Calculated properties

crystal & symmetry & system & functional & remark & result & expt. \\
\hline
strontium nitride SrN$_6$ & Fddd, #70 & - & PET-MAD-S 1.6 (machine-learned potential) & - & atomic volume 15.0 Å^3/atom & - \\
TiNb3S8 & R3m & - & r2SCAN+D3(BJ) & - & lowest optical phonon frequency at Γ (imaginary shown as negative) 117.4 1/cm & - \\
intermetallic ZrPdCuSn & F$\bar{4}$3m, #216 & - & r²SCAN & - & enthalpy of formation -0.50 eV/atom & - \\
intermetallic LuIr & P6$_3$/mmc, #194 & - & PET-OMat-S (machine-learned potential) & without LO-TO splitting & maximum zone-center phonon frequency (no LO-TO splitting) 162 1/cm & - \\
NbLiCu4 & F-43m & - & HSE & - & D(E) averaged from about 0.2 eV below to about 0.2 eV above E$_F$ 0.529 states/eV per atom & - \\
titanium cobalt silicide Ti$_2$CoSi & F$\bar{4}$3m, #216 & - & SevenNet-l3i5 (machine-learned potential) & - & B$_0$ 140 GPa & - \\
Pb$_6$S$_2$SeTe$_3$ & C2/m, #12 & - & GGA-PBEsol & - & B$_0$ 50 GPa & - \\
4H-ZnS & - & +3.6% biaxial strain in the (0001) plane & GLLB-SC & - & theoretical lowest direct band-gap energy E$_{dir}$ 3.314 eV & unstrained ZnS (4H, P63mc): band gap = 3.85 eV \\
WRu3N4 & Pmm2 & - & optB88-vdW & doubtful: it includes the strain energy of another functional's geometry & enthalpy of formation 0.19 eV/atom & - \\
platinum lead bismuth oxide PtPbBiO$_6$ & P312, #149 & +2.4% biaxial strain in the (0001) plane & GGA-PBEsol & without LO-TO splitting & maximum zone-center phonon frequency (no LO-TO splitting) 548 1/cm & - \\
Ti3TaAl4 & C2 & - & GGA-PBEsol & - & Voigt–Reuss–Hill shear modulus 72.60 GPa; Hill Young's modulus E$_H$ 183.3 GPa; Poisson's ratio (Voigt–Reuss–Hill average) 0.263; polycrystalline longitudinal sound velocity 6.347 km/s; shear sound speed (polycrystalline) 3.602 km/s; θ$_D$ from the mean sound velocity 472.7 K & - \\
Cu2InSb2 & P-3m1 & - & PET-OMat-S (machine-learned potential) & doubtful: it relaxed to a cell whose proportions differ from the given one's by over 8% & enthalpy of formation 0.09 eV/atom & - \\
intermetallic Fe$_2$Pt$_3$Co & C2/m, #12 & - & GGA-PBEsol & - & D(E) averaged from about 0.2 eV below to about 0.2 eV above E$_F$ 0.823 states/eV per atom; spin polarization around the Fermi energy -51.06 %; Voigt–Reuss–Hill shear modulus 111.8 GPa; Hill Young's modulus E$_H$ 289.4 GPa; maximum site-projected spin moment 2.987 μB; Poisson's ratio (Voigt–Reuss–Hill average) 0.294 & - \\
hafnium tin sulfide HfSnS$_4$ & P$\bar{3}$m1, #164 & - & LDA & - & atomic volume 21.2 Å^3/atom & - \\
InGa2AlAs4 & P3m1 & - & GGA-PBEsol & doubtful & phonon thermal conductivity along the c-axis at 300 K 11.39 W/m·K & - \\
intermetallic Ta$_3$Mn & P4/mmm, #123 & - & HSE & - & lowest optical phonon frequency at Γ (imaginary shown as negative) 113.2 1/cm & - \\